Computed values

Within r2SCAN meta-GGA, Rh in Fm-3m ([100] tensile deformation with full transverse and shear relaxation) (remark: run without spin, though a magnetic state lies lower at the highest stress; past the first instability in r2SCAN) is found to have a strain perpendicular to both the pulling direction and [010] at 27.5% axial extension of -5.9 %, a strain perpendicular to both the pulling direction and [010] at 30% axial extension of -6.2 %, a strain perpendicular to both the pulling direction and [010] at 32.5% axial extension of -6.5 %, a strain perpendicular to both the pulling direction and [010] at 35% axial extension of -6.8 % and a strain perpendicular to both the pulling direction and [010] at 37.5% axial extension of -7.1 %. Within r2SCAN meta-GGA, an ordered alloy with Sc on 1 of 8 In sites in InP in F-43m (charge-neutral In7ScP8 cell with F-43m symmetry, under [111] uniaxial tensile stress, remaining stresses zero) is found to have a transverse strain ε_[1-10] under an applied tensile strain of 15% of -2.6 %, a transverse strain ε_[1-10] under an applied tensile strain of 16.8% of -2.7 %, a transverse strain ε_[1-10] under an applied tensile strain of 17.5% of -2.7 %, a transverse strain ε_[1-10] under an applied tensile strain of 18.8% of -2.6 % and a transverse strain ε_[1-10] under an applied tensile strain of 20% of -2.5 %. Within r2SCAN meta-GGA, C in Fd-3m (under a constant hydrostatic pressure of 8 GPa, in tension along [111], other stresses relaxed, stress and strain counted from the hydrostatic state) is found to have a transverse strain ε_[1-10] under an applied tensile strain of 1% of -0.1 %, a transverse strain ε_[1-10] under an applied tensile strain of 2.5% of -0.1 %, a transverse strain ε_[1-10] under an applied tensile strain of 5% of -0.2 %, a transverse strain ε_[1-10] under an applied tensile strain of 7.5% of -0.3 %, a transverse strain ε_[1-10] under an applied tensile strain of 10% of -0.4 % and a transverse strain ε_[1-10] under an applied tensile strain of 12.5% of -0.5 %. NbN in Fm-3m (in tension along [100], other stresses relaxed) was studied in r2SCAN meta-GGA (remark: in r2SCAN the structure is unstable, or nearly so, even before it's strained), where its strain perpendicular to both the pulling direction and [010] at 15% axial extension equals -2.5 %. Ta in Im-3m ([111] tensile deformation with full transverse and shear relaxation) was studied in r2SCAN meta-GGA (remark: the structure may change to another form before the highest stress), where its strain perpendicular to both the pulling direction and [1-10] at 9.4% axial extension equals -3.1 %, its strain perpendicular to both the pulling direction and [1-10] at 10% axial extension equals -3.4 %, its strain perpendicular to both the pulling direction and [1-10] at 12.5% axial extension equals -4.1 %, its strain perpendicular to both the pulling direction and [1-10] at 15% axial extension equals -4.7 %, its strain perpendicular to both the pulling direction and [1-10] at 17.5% axial extension equals -5.3 % and its strain perpendicular to both the pulling direction and [1-10] at 20% axial extension equals -5.7 %. Co in P6_3/mmc ([0001] compression with full transverse and shear relaxation) was studied in GGA-PBEsol, where its transverse strain ε⊥ orthogonal to [2-1-10] and the load under an applied compressive strain of 12% equals 4.2 %, its transverse strain ε⊥ orthogonal to [2-1-10] and the load under an applied compressive strain of 14% equals 5.4 %, its transverse strain ε⊥ orthogonal to [2-1-10] and the load under an applied compressive strain of 16% equals 7.1 %, its transverse strain ε⊥ orthogonal to [2-1-10] and the load under an applied compressive strain of 17% equals 8.1 % and its transverse strain ε⊥ orthogonal to [2-1-10] and the load under an applied compressive strain of 18% equals 9.4 %. Within r2SCAN meta-GGA, an ordered alloy with Si on 1 of 8 N sites in AlN in P6_3mc (hexagonal wurtzite, P3m1-symmetric Al8N7Si cell with no net charge, stretched along [0001], free of lateral and shear stress) (remark: run without spin, though a magnetic state lies lower at the highest stress) is found to have a transverse strain ε_[2-1-10] under an applied tensile strain of 1% of -0.2 %, a transverse strain ε_[2-1-10] under an applied tensile strain of 2.5% of -0.5 %, a transverse strain ε_[2-1-10] under an applied tensile strain of 5% of -0.9 %, a transverse strain ε_[2-1-10] under an applied tensile strain of 7.5% of -1.3 %, a transverse strain ε_[2-1-10] under an applied tensile strain of 8.8% of -1.4 % and a transverse strain ε_[2-1-10] under an applied tensile strain of 10% of -1.5 %. Within r2SCAN meta-GGA, Mo in Im-3m ([111] tensile deformation with full transverse and shear relaxation) is found to have a strain perpendicular to both the pulling direction and [1-10] at 15% axial extension of -4.3 %, a strain perpendicular to both the pulling direction and [1-10] at 17.5% axial extension of -4.8 % and a strain perpendicular to both the pulling direction and [1-10] at 20% axial extension of -5.4 %. Within r2SCAN meta-GGA, CdTe in F-43m ([100] tensile deformation with full transverse and shear relaxation) (remark: past the first instability in r2SCAN) is found to have a strain perpendicular to both the pulling direction and [010] at 47.5% axial extension of -13.7 %. Within r2SCAN meta-GGA, an ordered alloy with Si on 1 of 8 As sites in GaAs in F-43m (charge-neutral Ga8As7Si cell with F-43m symmetry, under [111] uniaxial tensile stress, remaining stresses zero) is found to have a transverse strain ε_[1-10] under an applied tensile strain of 15% of -1.9 %, a transverse strain ε_[1-10] under an applied tensile strain of 16.6% of -2.0 %, a transverse strain ε_[1-10] under an applied tensile strain of 17.5% of -1.9 %, a transverse strain ε_[1-10] under an applied tensile strain of 18.8% of -1.9 % and a transverse strain ε_[1-10] under an applied tensile strain of 20% of -1.9 %. An ordered alloy with Si on 1 of 8 N sites in GaN in P6_3mc (hexagonal wurtzite, P3m1-symmetric Ga8N7Si cell with no net charge, stretched along [0001], free of lateral and shear stress) was studied in r2SCAN meta-GGA, where its transverse strain ε_[2-1-10] under an applied tensile strain of 1% equals -0.2 %, its transverse strain ε_[2-1-10] under an applied tensile strain of 2.5% equals -0.5 %, its transverse strain ε_[2-1-10] under an applied tensile strain of 5% equals -0.9 %, its transverse strain ε_[2-1-10] under an applied tensile strain of 7.5% equals -1.2 %, its transverse strain ε_[2-1-10] under an applied tensile strain of 8.8% equals -1.3 % and its transverse strain ε_[2-1-10] under an applied tensile strain of 9.6% equals -1.4 %. An ordered alloy with In on 1 of 16 Si sites in Si in Fd-3m (charge-neutral Si15In cell with F-43m symmetry, under [111] uniaxial tensile stress, remaining stresses zero) was studied in r2SCAN meta-GGA, where its transverse strain ε_[1-10] under an applied tensile strain of 1% equals -0.3 %, its transverse strain ε_[1-10] under an applied tensile strain of 2.5% equals -0.7 %, its transverse strain ε_[1-10] under an applied tensile strain of 5% equals -1.2 %, its transverse strain ε_[1-10] under an applied tensile strain of 7.5% equals -1.6 %, its transverse strain ε_[1-10] under an applied tensile strain of 10% equals -1.8 % and its transverse strain ε_[1-10] under an applied tensile strain of 12.5% equals -2.0 %.